Simulation summary

Task: estimate the r²SCAN result for rhombohedral Fr2UTe3O12 in R-3m.
Answer: heat of formation -1.77 eV per atom

Task: estimate the r²SCAN+rVV10 result for monoclinic MoHS in P2_1/m.
Answer: abs(CQ) for H 0.027 MHz, maximum hydrogen nuclear quadrupole resonance (NQR) frequency 0.026 MHz, electric field gradient Vzz at S -3.52 ×10²¹ V/m², S-site field-gradient asymmetry parameter 0.08, abs(CQ) for S 5.91 MHz and maximum sulfur nuclear quadrupole resonance (NQR) frequency 2.96 MHz

Task: estimate the r²SCAN+rVV10 shifted to the HSE06 gap result for trigonal AlSiAsS in P3m1.
Answer: computed E_onset − Eg 0.95 eV, threshold energy for direct absorption of 10 per micrometer 3.14 eV, direct absorption coefficient at 589 nm 0.00 per μm and ideal solar cell efficiency for a 0.5 μm thick absorber with direct absorption only 5.0 %

Task: estimate the r²SCAN result for monoclinic LaRuSi2 in P2_1/m.
Answer: avg. Bader charge (La) 1.48 e, avg. Bader charge (Ru) -1.14 e and avg. Bader charge (Si) -0.17 e